Simulation summary

Task: estimate the GGA-PBEsol result for the (101) facet of tetragonal Gd2O2Te (gadolinium oxytelluride) (I4/mmm, No. 139) (11.2 Å thick layer).
Answer: ionization energy 2.75 eV

Task: estimate the EV93 result for a freestanding sheet of monoclinic Ti2Pt3Se10 (C2/m, No. 12) (layer count 2).
Answer: ionization energy 4.75 eV

Q: What does N12-SX give for the (001) surface of Ba2NiN2 (I4/mmm) (18.9 Å film)?
A: The ionization energy is 1.93 eV.

Task: estimate the r²SCAN+rVV10 result for a freestanding sheet of trigonal HfSeTe (P-3m1, No. 164) (layer count 5).
Answer: ionization energy 4.93 eV